Task: estimate the r2SCAN result for Co2TiZr2Sc in Ibam, orthorhombic.
Answer: interband ε2 (0.5 eV) 57, interband ε2 (0.75 eV) 24, interband ε2 (1 eV) 13, interband ε2 (1.25 eV) 18, interband ε2 (1.5 eV) 22 and interband ε2 (2 eV) 26

Task: estimate the r2SCAN result for ZnAuRh in P63/mmc, hexagonal.
Answer: interband ε2 (3 eV) 9.8 and interband ε2 (5 eV) 5.2

Task: estimate the r2SCAN result for Fe2HoGe2 in I4/mmm, tetragonal.
Answer: interband ε2 (3 eV) 10 and interband ε2 (5 eV) 9.6

Task: estimate the r2SCAN result for Ga2Zn6Sr in P4/mmm, tetragonal.
Answer: interband ε2 (0.5 eV) 32, interband ε2 (0.75 eV) 40, interband ε2 (1 eV) 36, interband ε2 (1.25 eV) 31, interband ε2 (1.5 eV) 29 and interband ε2 (2 eV) 35

Task: estimate the r2SCAN result for Bi3Pd12Ti in P4/mmm, tetragonal.
Answer: interband ε2 (0.5 eV) 56, interband ε2 (0.75 eV) 43, interband ε2 (1 eV) 41, interband ε2 (1.25 eV) 36, interband ε2 (1.5 eV) 34 and interband ε2 (2 eV) 35

Q: What does r2SCAN give for GaAu3Ca2 in Fmmm, orthorhombic?
A: The interband ε2 (3 eV) is 7.0 and the interband ε2 (5 eV) is 6.1.

Task: estimate the r2SCAN result for NiFe2Si in I4/mmm, tetragonal.
Answer: interband ε2 (0.5 eV) 24, interband ε2 (0.75 eV) 30, interband ε2 (1 eV) 29, interband ε2 (1.25 eV) 31, interband ε2 (1.5 eV) 28 and interband ε2 (2 eV) 21

Q: What does r2SCAN give for SnHf2 in Cmmm, orthorhombic?
A: The interband ε2 (0.5 eV) is 65, the interband ε2 (0.75 eV) is 60, the interband ε2 (1 eV) is 34, the interband ε2 (1.25 eV) is 24, the interband ε2 (1.5 eV) is 25 and the interband ε2 (2 eV) is 22.

Q: What does r2SCAN give for Ag2Pd3Mg2 in R-3m, rhombohedral?
A: The interband ε2 (3 eV) is 7.5 and the interband ε2 (5 eV) is 3.4.

Q: What does r2SCAN give for ZrNiIrSn in F-43m?
A: The interband ε2 (0.5 eV) is 37, the interband ε2 (0.75 eV) is 9.7, the interband ε2 (1 eV) is 13, the interband ε2 (1.25 eV) is 23, the interband ε2 (1.5 eV) is 11 and the interband ε2 (2 eV) is 22.

Q: What does r2SCAN give for Al3Cu2Ni in P4/mmm, tetragonal?
A: The interband ε2 (0.5 eV) is 37, the interband ε2 (0.75 eV) is 17, the interband ε2 (1 eV) is 15, the interband ε2 (1.25 eV) is 20, the interband ε2 (1.5 eV) is 37 and the interband ε2 (2 eV) is 28.

Task: estimate the r2SCAN result for AuNi4S8 in F-43m, cubic.
Answer: interband ε2 (3 eV) 12 and interband ε2 (5 eV) 3.4

Q: What does r2SCAN give for Al3Cu2FeTi3 in P-62m, hexagonal?
A: The interband ε2 (3 eV) is 14 and the interband ε2 (5 eV) is 11.

Q: What does r2SCAN give for Al2NiY in Cmmm, orthorhombic?
A: The interband ε2 (0.5 eV) is 35, the interband ε2 (0.75 eV) is 27, the interband ε2 (1 eV) is 26, the interband ε2 (1.25 eV) is 20, the interband ε2 (1.5 eV) is 16 and the interband ε2 (2 eV) is 11.

Task: estimate the r2SCAN result for Sr2PdSn6 in Amm2.
Answer: interband ε2 (0.5 eV) 39, interband ε2 (0.75 eV) 30, interband ε2 (1 eV) 32, interband ε2 (1.25 eV) 23, interband ε2 (1.5 eV) 16 and interband ε2 (2 eV) 15

Task: estimate the r2SCAN result for C15 Fe2Zr.
Answer: interband ε2 (3 eV) 15 and interband ε2 (5 eV) 11